DFT results

Q: What does HSE06 give for Hg$_{2}$Ta$_{2}$O$_{7}$ in C2/c?
A: The calculated bandgap energy is 2.76 eV.
As measured, Hg2Ta2O7 (Fd-3m) has a band gap of 1.8 eV (n-type electrode).

Task: estimate the r2SCAN result for Hf$_{8}$N$_{9}$ in Immm.
Answer: calculated bandgap energy 0.00 eV

Task: estimate the r2SCAN+rVV10 result for CuSc$_{15}$Ge$_{8}$Se$_{32}$ in C2/m.
Answer: calculated bandgap energy 0.00 eV

Task: estimate the HSE06 result for CsPr$_{3}$CTe$_{3}$ in P6$_{3}$/m (remark: 4f levels left out).
Answer: calculated bandgap energy 0.21 eV

Q: What does HSE06 give for CsBa$_{2}$Pu$_{2}$O$_{6}$F in Cmcm?
A: The calculated bandgap energy is 2.54 eV.

Task: estimate the DD-r2SCANH with spin-orbit coupling result for ordered LiBaMgAlGe$_{0.5}$Si$_{0.5}$N$_{4}$ in P$\bar{4}$.
Answer: calculated bandgap energy 4.18 eV

Q: What does HSE06 give for Mg$_{3}$WO$_{6}$ in I4/mmm?
A: The calculated bandgap energy is 1.42 eV.

Task: estimate the HSE06 result for Ag$_{2}$S in Cmcm.
Answer: calculated bandgap energy 2.09 eV
When Ag2S (α) is measured, the band gap is 0.9 eV (bulk, approximate).